{"compound": "phosphonitrilic chloride", "space_group": "P4₁, tetragonal", "method": "rev-vdW-DF2", "density [g/cm³]": 2.22, "energy above competing phases [meV/atom]": -24, "observed": "PNCl2 (monoclinic): density = 1.99 g/cm³"}
{"compound": "Heusler Ni₂ZnGe", "method": "DFT-r2SCAN", "density [g/cm³]": 8.99, "energy above competing phases [meV/atom]": 49, "cohesive energy [eV/atom]": 3.87, "states at Fermi level [per eV per atom]": 0.44}
{"compound": "scheelite-type strontium chromate", "method": "DFT-r2SCAN", "density [g/cm³]": 4.08, "energy above competing phases [meV/atom]": 14, "cohesive energy [eV/atom]": 5.31, "observed": "SrCrO4 (monoclinic, P21/c): density = 3.895 g/cm³ (288 K)"}
{"compound": "Sr₂Cu₂O₅", "space_group": "Ima2, orthorhombic", "method": "DFT-PBEsol", "density [g/cm³]": 5.51, "states at Fermi level [per eV per atom]": 0.30}
{"compound": "KCrTe", "space_group": "P4/nmm, tetragonal", "method": "r2SCAN+rVV10", "density [g/cm³]": 4.20, "energy above competing phases [meV/atom]": 141, "cohesive energy [eV/atom]": 3.01}
{"compound": "ScPtCu", "space_group": "Pnma, orthorhombic", "method": "DFT-r2SCAN", "density [g/cm³]": 10.18, "energy above competing phases [meV/atom]": 51, "cohesive energy [eV/atom]": 5.36, "states at Fermi level [per eV per atom]": 0.46}
{"compound": "Fe₂RuIrAl", "space_group": "I4mm, tetragonal", "method": "DFT-r2SCAN", "density [g/cm³]": 11.01, "energy above competing phases [meV/atom]": 54, "cohesive energy [eV/atom]": 5.67, "states at Fermi level [per eV per atom]": 0.44}
{"compound": "CaZrGeO₅", "space_group": "P-1, triclinic", "method": "DFT-PBE", "density [g/cm³]": 4.30, "energy above competing phases [meV/atom]": 4, "cohesive energy [eV/atom]": 6.15}
{"compound": "NbW₃B₂", "space_group": "Fmm2, orthorhombic", "method": "DFT-r2SCAN", "density [g/cm³]": 14.65, "energy above competing phases [meV/atom]": 79, "cohesive energy [eV/atom]": 7.46, "states at Fermi level [per eV per atom]": 0.47}
{"compound": "thallium antimony sulfide", "space_group": "P-1, triclinic", "method": "DFT-r2SCAN", "density [g/cm³]": 5.95, "energy above competing phases [meV/atom]": 15, "cohesive energy [eV/atom]": 3.04, "observed": "TlSbS2 (weissbergite, P-1): density = 6.1 g/cm³ (X-ray)"}
{"compound": "CuPtF₆", "space_group": "I4/m, tetragonal", "method": "DFT-r2SCAN", "density [g/cm³]": 5.52, "energy above competing phases [meV/atom]": 44, "cohesive energy [eV/atom]": 3.47}
{"compound": "GaAl₃O₆", "space_group": "Pc, monoclinic", "method": "DFT-PBE", "density [g/cm³]": 4.51, "energy above competing phases [meV/atom]": 17, "cohesive energy [eV/atom]": 5.84}